Q: What does r2SCAN+rVV10 give for Al2SSe2 monolayer, α-In2Se3 structure, selenium-aluminum-sulfur-aluminum-selenium from the bottom (coherent reversal path at constant lattice, transition-state structure) (remark: not checked against measurements)?
A: The shortest Al–S bond length for 6-coordinate Al is 2.22 Å, the distance from 6-coordinate Al to its farthest S neighbor is 3.41 Å and the Al-Se distance for Al with 6 neighbors is 2.43 Å.